Compound  Symmetry  Case  Method  Remark  Result
WMo₈  I4/mmm, no. 139  (100) in-plane biaxial strain of +3.6%, no out-of-plane cell relaxation  DFT-PBEsol  -  DOS near E_F (about ±0.2 eV) 0.637 states/eV per atom; ΔE vs. the undeformed cell 77.13 meV atom⁻¹; mean in-plane stress σ_∥ (positive = tensile) 20.56 GPa
dihafnium selenide (Hf₂Se)  P6₃/mmc, no. 194  -  DFT (LDA)  -  DOS near E_F (about ±0.2 eV) 0.377 states/eV per atom
NiAs-type ScTe  P63/mmc  -  AM05  -  DOS near E_F (about ±0.2 eV) 0.843 states/eV per atom
MgYPt₂  P4/mmm, no. 123  -  DFT-PBEsol  -  DOS near E_F (about ±0.2 eV) 0.323 states/eV per atom; mean carrier speed at the Fermi energy 6.873 10⁵ m/s; modulus of rigidity (Hill average) 42.01 GPa; Young's modulus E in the Hill approximation 113.5 GPa; elastic modulus C11 158.4 GPa; elastic modulus C12 112.9 GPa
Ru₂CuAl  P4/mmm, no. 123  -  HSEsol  -  DOS near E_F (about ±0.2 eV) 0.454 states/eV per atom
CdSn  Pm-3m  -  DFT (LDA)  -  DOS near E_F (about ±0.2 eV) 0.454 states/eV per atom; mean carrier speed at the Fermi energy 12.75 10⁵ m/s
BaMgRh2N2  P4/mmm  -  AM05  -  DOS near E_F (about ±0.2 eV) 0.395 states/eV per atom
Mg₃Ru  P6₃/mmc, no. 194  -  DFT (LDA)  -  DOS near E_F (about ±0.2 eV) 0.570 states/eV per atom
FePb₂  P4₂/mnm, no. 136  -  rVV10  not the ground state  DOS near E_F (about ±0.2 eV) 1.263 states/eV per atom; near-E_F spin polarization -58.87 %; maximum atom-resolved spin moment 1.840 μ_B
YCuInGa₄  P4/mmm, no. 123  -  MS1  -  DOS near E_F (about ±0.2 eV) 0.386 states/eV per atom
HfAuCu₄  F-43m, no. 216  under 4 GPa  DFT-HSE06  -  DOS near E_F (about ±0.2 eV) 0.386 states/eV per atom
Ta₄V₂C₃  P3m1, no. 156  -  DFT (LDA)  -  DOS near E_F (about ±0.2 eV) 0.354 states/eV per atom